First-principles data

PBE0-D3(BJ)//ωB97X-D3(BJ) predicts that the reactant complex (RC) for the ligand-exchange reaction MoBr4 + SiH2Cl2 → MoHBr3 + SiHBrCl2 in the gas phase (triplet) (remark: not checked against measurements) has a relative enthalpy ΔH at 298 K (isolated reactants taken as zero) of -10.2 kJ/mol.
PW6B95-D3(BJ)//ωB97X-D3(BJ) predicts that the product complex of the gas-phase protolysis Cu(hfac)(cod) + HCl → Cu(cod)Cl + Hhfac (singlet; Hhfac: hexafluoroacetylacetone (enol), cod: 1,5-cyclooctadiene, hfac: hexafluoroacetylacetonate) (remark: not checked against measurements) has a relative enthalpy ΔH at 298 K (isolated reactants taken as zero) of -26.0 kJ/mol.
r²SCAN-D4//ωB97X-D3(BJ) predicts that the product complex for the gas-phase silylation reaction HfF4 + SiHCl3 → Hf(SiCl3)F3 + HF (singlet) (remark: not checked against measurements) has a relative enthalpy ΔH at 298 K (isolated reactants taken as zero) of 150.1 kJ/mol.
PBE0-D3(BJ)//ωB97X-D3(BJ) predicts that the reactant complex of the gas-phase protolysis MoO2I2 + H2O2 → MoO2(OOH)I + HI (singlet) (remark: not checked against measurements) has a relative enthalpy ΔH at 298 K (isolated reactants taken as zero) of -30.4 kJ/mol.
PBE0-D3(BJ)//ωB97X-D3(BJ) predicts that the product complex of the gas-phase ligand exchange MoO2(CH3)Br + Al(CH3)3 → MoO2(CH3)2 + Al(CH3)2Br (singlet) (remark: not checked against measurements) has a relative enthalpy ΔH at 298 K (isolated reactants taken as zero) of -152.1 kJ/mol.
ωB97M-V//ωB97X-D3(BJ) gives an intermediate of the gas-phase protolysis Co(EtCp)2 + HI → Co(EtCp)I + EtCpH (doublet, whose only reacting bonds are the old Co-C and the new H-C; EtCpH: 1-ethylcyclopentadiene) (remark: not checked against measurements) a relative enthalpy ΔH at 298 K (isolated reactants taken as zero) of 43.4 kJ/mol.
PBE0-D3(BJ)//ωB97X-D3(BJ) predicts that an intermediate of the gas-phase ligand exchange Pt(CH3)2(cod) + SiH2Cl2 → PtH(CH3)(cod) + SiHCl2CH3 (singlet, whose only reacting bonds are the old Pt-C and the new Pt-H; cod: 1,5-cyclooctadiene) (remark: not checked against measurements) has a relative enthalpy ΔH at 298 K (isolated reactants taken as zero) of -22.2 kJ/mol.
r²SCAN-D4//ωB97X-D3(BJ) (ωB97X-V for some structures) predicts that the reactant complex of the gas-phase reaction Mo(N(CH3)2)4 + cyclo[OSiH2OSiH2] → Mo(OSiH2OSiH2N(CH3)2)(N(CH3)2)3 (singlet; second reactant: a molecular model of a siloxane ring of two Si; surface modeled: silica) (remark: not checked against measurements) has a relative enthalpy ΔH at 298 K (isolated reactants taken as zero) of -82.4 kJ/mol.